Simulation summary

| crystal | case | theory | remark | result |
|---|---|---|---|---|
| In2O3 (amorphous) | In atom (neighbours O at 2.06, 2.08, 2.09, 2.20 and 2.29 Å; nearest metal In at 3.00 Å; 2.47 Å from the defect) at an O vacancy (charge +2; the missing O was bonded to 4 In; nearest metals In at 2.5 Å, In at 2.5 Å, In at 2.5 Å, In at 2.7 Å and In at 3.5 Å) | HSE06 on r2SCAN geometries | such values missed their lab check, which had only other elements; a learned potential made the glass | quadrupole coupling C_Q of ¹¹⁵In 324 MHz; field-gradient asymmetry η 0.15 |
| amorphous In-Zn-O with In:Zn = 1:1 | In atom (neighbours O at 2.09, 2.11, 2.22, 2.25, 2.27 and 2.47 Å; nearest metal Zn at 3.12 Å; 3.2 Å from the defect) at interstitial H (charge +1; as a hydroxyl; nearest metals In at 2.6 Å, Zn at 2.6 Å, In at 2.6 Å, In at 2.7 Å and In at 3.2 Å) | r²SCAN | such values missed their lab check, which had only other elements; a learned potential made the glass | quadrupole coupling C_Q of ¹¹⁵In 299 MHz; field-gradient asymmetry η 0.86 |
| amorphous In-Zn-O with In:Zn = 2:1 | In atom (bonded to 5 O; 3.27 Å from the defect) at two interstitial H from a split H2 (charge 0; as one H on metal and a hydroxyl; the metals nearest to either H are Zn at 1.6 Å, Zn at 1.7 Å, In at 2.6 Å, Zn at 2.6 Å and In at 2.6 Å) | HSE06 on r2SCAN geometries | such values missed their lab check, which had only other elements; a learned potential made the glass | quadrupole coupling C_Q of ¹¹⁵In 318 MHz |
| amorphous In-Ga-O with In:Ga = 2:1 | In atom (bonded to 6 O; 3.66 Å from the defect) at an O vacancy with one H 4.3 Å away (charge -1; as H on metal; the missing O was bonded to 2 In and 1 Ga; the metals nearest to the vacant site are In at 1.8 Å, In at 2.0 Å, In at 2.2 Å, In at 2.3 Å and In at 3.8 Å) | r²SCAN | such values missed their lab check, which had only other elements; a learned potential made the glass; it may ionize in a larger cell; metals trap two of the electrons, and in HSE06 such forms are almost never as stable as charge +1; the sign means little, as η is near 1 | quadrupole coupling C_Q of ¹¹⁵In 173 MHz; field-gradient asymmetry η 1 |
| amorphous In-Ga-Zn oxide (In:Ga:Zn = 3:1:1) | In atom (bonded to 6 O; 2.31 Å from the defect) at an O vacancy holding one H (charge -1; as H on metal; the missing O was bonded to 2 In and 1 Ga; nearest metals In at 2.0 Å, Ga at 2.2 Å, In at 2.3 Å, In at 3.4 Å and Ga at 3.6 Å) | LAK on r2SCAN geometries | such values missed their lab check, which had only other elements; a learned potential made the glass; metals trap two of the electrons, and in HSE06 such forms are almost never as stable as charge +1; the sign means little, as η is near 1 | quadrupole coupling C_Q of ¹¹⁵In -235 MHz |
| a-InGaZnO4 at a low density of 5.24 g/cm³ | In atom (bonded to 6 O; 3.64 Å from the defect) at an O vacancy with one H 3.1 Å away (charge -1; as H on metal; the missing O was bonded to 1 In, 2 Ga and 1 Zn; the metals nearest to the vacant site are Zn at 1.6 Å, In at 2.0 Å, Ga at 2.3 Å, In at 3.2 Å and Ga at 3.4 Å) | HSE06 on r2SCAN geometries | such values missed their lab check, which had only other elements; a learned potential made the glass; it may ionize in a larger cell; metals trap two of the electrons, and in HSE06 such forms are almost never as stable as charge +1 | quadrupole coupling C_Q of ¹¹⁵In 283 MHz |
| a-InGaZnO (In:Ga:Zn = 3:2:1) | In atom (bonded to 5 O at 2.00 to 2.24 Å), no defects, quench #6 | LAK on r2SCAN geometries | such values missed their lab check, which had only other elements; a learned potential made the glass | quadrupole coupling C_Q of ¹¹⁵In -346 MHz |
| a-InGaZnO (In:Ga:Zn = 3:1:2) | In atom (bonded to 6 O; 3.58 Å from the defect) at an O vacancy with one H 2.3 Å away (charge -1; as H on metal; the missing O was bonded to 3 In and 1 Ga; the metals nearest to the vacant site are Ga at 1.8 Å, In at 2.1 Å, In at 2.3 Å, In at 2.7 Å and Zn at 3.0 Å) | LAK on r2SCAN geometries | such values missed their lab check, which had only other elements; a learned potential made the glass; the structure isn't a minimum in HSE06; it may ionize in a larger cell; metals trap two of the electrons, and in HSE06 such forms are almost never as stable as charge +1 | quadrupole coupling C_Q of ¹¹⁵In 206 MHz |
| amorphous In-Ga oxide (In:Ga = 1:1) | In atom (bonded to 5 O; 3.94 Å from the defect) at an O vacancy holding one H (charge -1; as H on metal; the missing O was bonded to 1 In and 2 Ga; nearest metals Ga at 1.6 Å, Ga at 1.6 Å, In at 2.3 Å, In at 3.4 Å and Ga at 3.6 Å) | r²SCAN | such values missed their lab check, which had only other elements; a learned potential made the glass; metals trap two of the electrons, and in HSE06 such forms are almost never as stable as charge +1 | quadrupole coupling C_Q of ¹¹⁵In -309 MHz; field-gradient asymmetry η 0.59 |
| a-InGaZnO (In:Ga:Zn = 10:1:1) | In atom (bonded to 5 O at 2.09 to 2.26 Å), no defects, quench #7 | r2SCAN with semicore states | such values missed their lab check, which had only other elements; a learned potential made the glass | quadrupole coupling C_Q of ¹¹⁵In 211 MHz |
| amorphous In-Zn-O with In:Zn = 5:1 | In atom (bonded to 5 O; to 6 O without the defect; 2.64 Å from the defect) at an O vacancy (charge +2; the missing O was bonded to 3 In; nearest metals In at 2.5 Å, In at 2.6 Å, In at 2.6 Å, In at 3.4 Å and In at 3.4 Å) | r²SCAN | such values missed their lab check, which had only other elements; a learned potential made the glass | quadrupole coupling C_Q of ¹¹⁵In -246 MHz; field-gradient asymmetry η 0.61 |
| a-InGaZnO (In:Ga:Zn = 4:1:1) | In atom (bonded to 6 O and 1 H; to 7 O without the defect; 2.14 Å from the defect) at an O vacancy holding one H (charge -1; as H on metal; the missing O was bonded to 3 In and 1 Zn; nearest metals In at 1.9 Å, Zn at 2.2 Å, In at 2.3 Å, In at 2.5 Å and Ga at 3.2 Å) | r²SCAN | such values missed their lab check, which had only other elements; a learned potential made the glass; it may ionize in a larger cell; metals trap two of the electrons, and in HSE06 such forms are almost never as stable as charge +1 | quadrupole coupling C_Q of ¹¹⁵In -221 MHz; field-gradient asymmetry η 0.58 |
| amorphous In-Zn-O with In:Zn = 1:2 | In atom (with a share of the trapped electrons; neighbours O at 2.06, 2.07, 2.23 and 2.27 Å; nearest metal In at 2.66 Å; 2.91 Å from the defect) at interstitial H (charge -1; as a hydroxyl; nearest metals Zn at 2.4 Å, Zn at 2.5 Å, In at 2.9 Å, Zn at 3.0 Å and In at 3.1 Å) | HSE06 on r2SCAN geometries | such values missed their lab check, which had only other elements; a learned potential made the glass; it may ionize in a larger cell; metals trap two of the electrons, and in HSE06 such forms are almost never as stable as charge +1; includes a lasting rearrangement of the glass; the sign means little, as η is near 1 | quadrupole coupling C_Q of ¹¹⁵In -342 MHz; field-gradient asymmetry η 0.95 |
| a-InGaZnO (In:Ga:Zn = 2:3:1) | In atom (bonded to 5 O; 3.58 Å from the defect) at an O vacancy holding one H (charge -1; as H on metal; the missing O was bonded to 2 In, 1 Ga and 1 Zn; nearest metals In at 2.1 Å, Zn at 2.1 Å, Ga at 2.3 Å, In at 2.9 Å and Ga at 3.4 Å) | HSE06 on r2SCAN geometries | such values missed their lab check, which had only other elements; a learned potential made the glass; it may ionize in a larger cell; metals trap two of the electrons, and in HSE06 such forms are almost never as stable as charge +1 | quadrupole coupling C_Q of ¹¹⁵In -204 MHz |
| amorphous In-Ga-Zn oxide (In:Ga:Zn = 1:3:2) | In atom (neighbours O at 2.08, 2.09, 2.10, 2.17, 2.38 and 2.39 Å; nearest metal Zn at 2.94 Å; 2.59 Å from the defect) at interstitial H (charge +1; as a hydroxyl; nearest metals Zn at 2.3 Å, In at 2.6 Å, Ga at 2.8 Å, Zn at 2.9 Å and Ga at 2.9 Å) | r²SCAN | such values missed their lab check, which had only other elements; a learned potential made the glass; includes a lasting rearrangement of the glass | quadrupole coupling C_Q of ¹¹⁵In -112 MHz; field-gradient asymmetry η 0.53 |
| amorphous In-Zn oxide (In:Zn = 1:3) | In atom (bonded to 5 O; 3.63 Å from the defect) at an O vacancy holding two H (charge 0; as two H on metals; the missing O was bonded to 4 Zn; nearest metals Zn at 1.7 Å, Zn at 2.0 Å, Zn at 2.5 Å, Zn at 3.1 Å and Zn at 3.4 Å) | HSE06 on r2SCAN geometries | such values missed their lab check, which had only other elements; a learned potential made the glass; includes a lasting rearrangement of the glass | quadrupole coupling C_Q of ¹¹⁵In -223 MHz |
| amorphous In-Ga-O with In:Ga = 3:1 | In atom (bonded to 6 O at 2.09 to 2.32 Å), no defects, quench #7 | r2SCAN with semicore states | such values missed their lab check, which had only other elements; a learned potential made the glass | quadrupole coupling C_Q of ¹¹⁵In -188 MHz |